Calculated properties

| crystal | case | theory | remark | ΔE relative to the polar Pca2_1 phase [meV per formula unit] |
|---|---|---|---|---|
| antipolar o-Hf0.5Zr0.5O2 (Pbca) containing 6.25% La and 6.25% Gd on a cation basis plus compensating V_O on 3.12% of the O sublattice | fully relaxed Hf14Zr14La2Gd2O62 supercell, one special quasi-random structure | HSE06 on r²SCAN+rVV10 geometries | not checked against measurements | 2.7 |
| antipolar Pbca-HfO2 with 6.25% of the host cations replaced by magnesium and 12.5% by niobium | fully relaxed Hf26Nb4Mg2O64 supercell, one special quasi-random structure | HSE06 on r²SCAN+rVV10 geometries | not checked against measurements | -5.5 |
| monoclinic (P21/c) HfO2 with Gd on 12.5% of the cation sites and F on 6.25% of the anion sites | stress-free, one quasi-random Hf28Gd4O60F4 cell | r²SCAN+rVV10 | not checked against measurements | -28.9 |
| La-doped monoclinic HfO2 (P21/c) with 6.25% of cation sites doped, charge-compensating O vacancies on 1.56% of O sites and uncompensated O vacancies on a further 3.12% | fully relaxed Hf30La2O61 supercell, one special quasi-random structure | LDA | not checked against measurements | -18.8 |
| tetragonal (P42/nmc) ZrO2 with Zn on 6.25% of the cation sites and W on 6.25% of the cation sites | stress-free, one quasi-random Zr28Zn2W2O64 cell | r²SCAN+rVV10 | this method missed its lab check | 6.3 |
| P42/nmc tetragonal Hf0.5Zr0.5O2 containing 6.25% yttrium and 3.12% tungsten on the metal sites | fully relaxed Zr15Hf14Y2WO64 supercell, one special quasi-random structure | PBEsol | the same calculation in r2SCAN+rVV10 missed its lab check | 27.1 |
| antipolar Pbca-Hf0.5Zr0.5O2 with 6.25% of the host cations replaced by calcium and 12.5% by tantalum | fully relaxed Hf13Zr13Ta4Ca2O64 supercell, one special quasi-random structure | HSE06 on r²SCAN+rVV10 geometries | not checked against measurements | -7.9 |
| HfO2 in the monoclinic P21/c phase, anion-doped with S on 6.25% of anion sites | fully relaxed Hf32O60S4 supercell | HSE06 on r²SCAN+rVV10 geometries | not checked against measurements | -83.4 |
| Mg-doped monoclinic ZrO2 (P21/c) with 3.12% of cation sites doped, charge-compensating O vacancies on 1.56% of O sites and uncompensated O vacancies on a further 3.12% | fully relaxed Zr31MgO61 supercell, one special quasi-random structure | HSE06 on r²SCAN+rVV10 geometries | not checked against measurements | -53.9 |
| Pbcn-phase HfO2 with Tm substituting 6.25% of the cations, compensated by O vacancies at 1.56% of O sites | fully relaxed Hf30Tm2O63 supercell, one special quasi-random structure | r2SCAN | not checked against measurements | 50.2 |
| ZrO2 in the monoclinic P21/c phase, anion-doped with Se on 3.12% of anion sites | fully relaxed Zr32O62Se2 supercell | PBEsol | not checked against measurements | -59.8 |
| t-phase Hf0.75Zr0.25O2 (P42/nmc) with 6.25% Ga (cation-site basis) and 1.56% compensating O vacancies (O-site basis) | fully relaxed Hf23Zr7Ga2O63 supercell, one special quasi-random structure | PBEsol | the same calculation in r2SCAN+rVV10 missed its lab check; the tetragonal cell is distorted, and is tetragonal only on average | 11.9 |
| Sc/V co-substituted ZrO2 (monoclinic, P21/c) with cation fractions of 3.12% and 3.12%, respectively | fully relaxed Zr30ScVO64 supercell, one special quasi-random structure | PBEsol | not checked against measurements | -48.8 |
| antipolar Pbca-HfO2 with 9.38% of the host cations replaced by aluminum and 9.38% by vanadium | fully relaxed Hf26Al3V3O64 supercell, one special quasi-random structure | HSE06 on r²SCAN+rVV10 geometries | not checked against measurements | 48.8 |
| t-phase HfO2 (P42/nmc) with 12.5% Eu (cation-site basis) and 3.12% compensating O vacancies (O-site basis) | fully relaxed Hf28Eu4O62 supercell, one special quasi-random structure | HSE06 on r²SCAN+rVV10 geometries | the same calculation in r2SCAN+rVV10 missed its lab check; the tetragonal cell is distorted, and is tetragonal only on average | -16.0 |
| scandium and molybdenum co-doped o-HfO2 (Pbcn), dopant contents 12.5% Sc and 6.25% Mo of cation sites | fully relaxed Hf26Sc4Mo2O64 supercell, one special quasi-random structure | r2SCAN | not checked against measurements | -5.6 |
| P42/nmc tetragonal Hf0.5Zr0.5O2 containing 6.25% germanium and 6.25% titanium on the metal sites | fully relaxed Hf14Zr14Ge2Ti2O64 supercell, one special quasi-random structure | r2SCAN | the same calculation in r2SCAN+rVV10 missed its lab check | 0.4 |
| monoclinic (P21/c) Hf0.5Zr0.5O2 with Y on 6.25% of the cation sites and H on 3.12% of the anion sites | stress-free, one quasi-random Hf15Zr15Y2O62H2 cell | LDA | not checked against measurements | -35.7 |
| Y/P co-substituted Hf0.5Zr0.5O2 (monoclinic, P21/c) with cation fractions of 3.12% and 3.12%, respectively | fully relaxed Hf15Zr15YPO64 supercell, one special quasi-random structure | LDA | not checked against measurements | -28.8 |
| HfO2 + 12.5 at.% Pr (cation basis), orthorhombic Pbca, antipolar, with 3.12% of O sites empty to balance the dopant charge | fully relaxed Hf28Pr4O62 supercell, one special quasi-random structure | r²SCAN+rVV10 | not checked against measurements; the polar phase is strongly distorted | -5.9 |
| monoclinic (P21/c) ZrO2 with Zn on 3.12% of the cation sites and W on 3.12% of the cation sites | stress-free, one quasi-random Zr30ZnWO64 cell | LDA | not checked against measurements | -36.5 |
| Al/W co-substituted Hf0.5Zr0.5O2 (monoclinic, P21/c) with cation fractions of 12.5% and 6.25%, respectively | fully relaxed Hf13Zr13Al4W2O64 supercell, one special quasi-random structure | HSE06 on r²SCAN+rVV10 geometries | not checked against measurements | -79.0 |
| antipolar Pbca ZrO2 with a cation-site Mg fraction of 3.12% and O-site vacancy fractions of 1.56% compensating plus 1.56% uncompensated | fully relaxed Zr31MgO62 supercell, one special quasi-random structure | PBEsol | not checked against measurements | -7.8 |
| co-substituted antipolar Pbca-HfO2 with Sc at a cation fraction of 3.12% and H at an anion fraction of 1.56% | fully relaxed Hf31ScO63H supercell, one special quasi-random structure | r2SCAN | not checked against measurements | -14.6 |
| scandium and vanadium co-doped o-Hf0.5Zr0.5O2 (Pbcn), dopant contents 9.38% Sc and 9.38% V of cation sites | fully relaxed Hf13Zr13Sc3V3O64 supercell, one special quasi-random structure | PBEsol | not checked against measurements | 41.8 |
| antipolar orthorhombic (Pbca) Hf0.25Zr0.75O2 with Ga on 6.25% of the cation sites and compensating vacancies on 1.56% of the O sites | stress-free, one quasi-random Zr23Hf7Ga2O63 cell | LDA | not checked against measurements | -0.2 |
| antipolar Pbca-Hf0.5Zr0.5O2 with 3.12% of the host cations replaced by gallium and 3.12% by phosphorus | fully relaxed Hf15Zr15GaPO64 supercell, one special quasi-random structure | r2SCAN | not checked against measurements | 5.2 |
| barium and molybdenum co-doped o-HfO2 (Pbcn), dopant contents 6.25% Ba and 6.25% Mo of cation sites | fully relaxed Hf28Ba2Mo2O64 supercell, one special quasi-random structure | r²SCAN+rVV10 | not checked against measurements | 9.3 |
| antipolar orthorhombic (Pbca) Hf0.5Zr0.5O2 with Ba on 6.25% of the cation sites and Nb on 12.5% of the cation sites | stress-free, one quasi-random Hf13Zr13Nb4Ba2O64 cell | LDA | not checked against measurements | -19.5 |
| Mg-doped monoclinic HfO2 (P21/c) with 3.12% of cation sites doped, charge-compensating O vacancies on 1.56% of O sites and uncompensated O vacancies on a further 1.56% | fully relaxed Hf31MgO62 supercell, one special quasi-random structure | HSE06 on r²SCAN+rVV10 geometries | not checked against measurements | -62.3 |
| P42/nmc tetragonal HfO2 containing 12.5% scandium and 6.25% tungsten on the metal sites | fully relaxed Hf26Sc4W2O64 supercell, one special quasi-random structure | r2SCAN | the same calculation in r2SCAN+rVV10 missed its lab check; the tetragonal cell is distorted, and is tetragonal only on average | 28.9 |